Simulation summary

1. reconstructed hydroxylated hexagonal La2O3(0001) (OH-terminated) with 5.0 OH/nm² replaced by Br, 1.20 nm² cell: r2SCAN+rVV10 (remark: a rebuilt layer, which a real surface needn't reach) avg. Bader partial charge prior to modification, surface La binding 2 added Br 2.14 e, mean Bader charge of surface La bonded to 2 added Br, after modification 2.09 e, mean La–O back-bond length before modification, for back bonds that stay intact, surface La bonded to 2 of the added Br 2.514 Å, mean La–O back-bond length after modification, intact back bonds of surface La bonded to 2 added Br 2.533 Å
2. gaseous WF6(NMe3): PBE0-D3(BJ) d_min(W-F), central atom to ligand 1.850 Å, r_max(W–F), central atom to ligand 1.860 Å, W-L bond length (L bound through N) 2.449 Å, intrinsic atomic orbital charge on the central W 2.42 e, q_Bader(W), central atom 3.47 e
3. Ni_Pd substitutional impurity in unsupported 2D penta-PdS2: rev-vdW-DF2 (remark: not checked against measurements) formation energy when neutral (from fcc Ni and fcc Pd) 0.07 eV
4. amorphous CaSi (a-CaSi), melt-quenched, atoms at rest: r2SCAN + Kubo-Greenwood on PBEsol geometries (remark: this method missed its lab check on glasses; the true value may be far higher, owing to localization; it may even be an insulator; a learned potential made the glass) ρ(T → 0) 1140 μΩ·cm
5. W substituting for Si at the coincidence interface of tetragonal WSi2(110) with Si-terminated 3C-SiC(111), substituting on the most compressed Si site, one antisite atom per 0.71 nm², matched at 4:9 surface cells, rotated by 0.2°, SiC strained by -1.7% and -2.5%: r²SCAN (remark: not checked against measurements; an idealized interface, with no sites tried inside the SiC) solute segregation energy, referenced to a substitutional site in bulk WSi2 (negative values favour segregation) -1.12 eV
6. MgF2(110), vacancy left by removing a top Mg atom (originally bonded to 5 F) and 2 F, 1.58 nm² cell: RPBE//r2SCAN+rVV10 (remark: not checked against measurements) change in energy once the other metal atoms can change sites -0.99 eV
7. a free-standing (111) film of 5 cation layers cut from cubic (Fm-3m) ZrO2, bare, held to its symmetry: one-shot HSE06 on r2SCAN+rVV10 orbitals and geometries (remark: not checked against measurements) energy of the uncleaved crystal above the bulk monoclinic phase (space group P21/c) 174.4 meV per cation
8. Y2O3 (amorphous), reaction Y-O + HF → Y-F + H-O of one molecule with one Y-O bond, at one 2.19 Å bond picked as typical, with the attacked Y bonded to 6 O, and the leaving O to 4 Y at angles of 107°, 110° and 133° to the bond, before the molecule comes: r2SCAN+rVV10 (remark: a learned potential made the glass) QTAIM charge of the attacked Y center 2.15 e, partial charge (Bader) on the leaving O -1.43 e
9. HfO2 in the tetragonal P42/nmc phase with 6.25% aluminum and 6.25% niobium substitution on the cation sublattice, stress-free, one quasi-random Hf28Al2Nb2O64 cell: r2SCAN+rVV10 (remark: this method missed its lab check; the tetragonal cell is distorted, and is tetragonal only on average; the cell is held, and may deform if free) tr(ε^S)/3 (static, relative) 27.0, smallest eigenvalue of the static ε_r tensor at zero strain change 16.5, intermediate principal low-frequency dielectric constant at constant strain, ionic plus electronic 29.2, largest eigenvalue of the static dielectric tensor at fixed strain 35.4
10. gas-phase reaction e + SF5Cl → SF4Cl + F⁺ + 2e: r2SCAN-D4//ωB97X-D3(BJ) (remark: not checked against measurements) 0 K thermochemical limit for the reaction 21.27 eV
11. the Al vacancy on Al/Cu-terminated θ-CuAl2(101), top atoms shifted to the lowest form found in the cut's own cell: r2SCAN + transition-state theory with r2SCAN vibrations (remark: this method missed its lab check on pure metals' adatoms; its lowest form is Al vacancy plus Al on Cu's site plus Cu on Al's site; this form of the face wouldn't be stable in equilibrium; the path runs obliquely to this direction) lg D_defect (D in cm²/s, 300 °C, ⊥ [-1-11]) -7.4
12. MoS2 (monolayer) after 1:2 replacement of sulfur by oxygen (8.6 S nm⁻² replaced), removal of one surface atom as SO2(g), 1.40 nm² cell: RPBE//r2SCAN+rVV10 (remark: not checked against measurements; a rebuilt layer, which a real surface needn't reach; an upper bound) energy cost of removal at the easiest site found, with any ligands abstracted from the surface -0.84 eV
13. gas-phase reaction SiBr(CH3)3 → Si(CH2)(CH3)2 + HBr: PBE0-D3(BJ) imaginary frequency of the transition state (magnitude) 165 cm-1, breaking C-H bond distance at the TS 1.653 Å, breaking Si-Br bond distance at the TS 3.593 Å, Br···H distance in the TS geometry (bond making) 1.584 Å
14. methylated amorphous SiO2 as a model for SiOCH, with 2.8 Si–CH3 nm⁻² and 1.4 OH nm⁻², reaction O-H* + SiMe2(NMe2)2 → O-SiMe2(NMe2)* + HNMe2 (SiMe2(NMe2)2 = bis(dimethylamino)dimethylsilane), 1.45 nm² cell: rev-vdW-DF2//r2SCAN+rVV10 (remark: not checked against measurements; one patch of a glass that a learned potential made; the slab may have a lower form) reaction energy from the separated reactants to the adsorbed products -1.40 eV, ΔE, separated reactants → separated products -1.01 eV, reaction energy for desorption of the gaseous product 0.39 eV
15. the aqueous cleavage of the Ge-O bond of GeCl3-OGeH3 (a cluster model of GeO2) by H3PO4, 3 further explicit waters, etchant at 1 mol/L, associative path: r2SCAN-D4/SMD//B3LYP-D4 (remark: this method missed its lab check) G(product complex) − G(separated reactants) at 25 °C 24.1 kJ/mol
16. amorphous In-Ga-Zn oxide (In:Ga:Zn = 3:1:2), Ga atom (bonded to 4 O; 3.48 Å from the defect) at an O vacancy holding two H (charge +2; as one H on metal and a hydroxyl; the missing O was bonded to 1 In, 1 Ga and 2 Zn; nearest metals Zn at 1.7 Å, Ga at 2.0 Å, Zn at 2.1 Å, In at 3.0 Å and Ga at 3.4 Å): HSE06 on r2SCAN geometries (remark: such values missed their lab check; a learned potential made the glass; includes a lasting rearrangement of the glass) gallium-71 quadrupolar coupling C_Q 23.9 MHz